Computed values

With r2SCAN+rVV10 shifted to the HSE06 gap, we obtain for hexagonal As2 Cu1 Na3 Rb2 (No. 194) a RI at 589 nm (polarization ⊥ c) of 2.68 and a n_c(589 nm) of 4.24.